Computed values

compound, space group, case, method, result, observed
germanium (Ge), -, (100) facet, DFT-LDA, specific surface energy 1.1 J/m^2, Ge (Fd-3m): surface energy 1.06 J/m² ({111} implied)
Cu₄MgCa(111) slab, "F4̄3m, cubic", -, r2SCAN meta-GGA, specific surface energy 1.1 J/m^2, -
InGeTe, "R3̄m, rhombohedral", -, HSE06 hybrid DFT, "Eg (HSE06, freestanding monolayer) 0.64 eV", -
CdRbGe(011) slab, "P2₁/c, monoclinic", -, r2SCAN meta-GGA, specific surface energy 0.3 J/m^2, -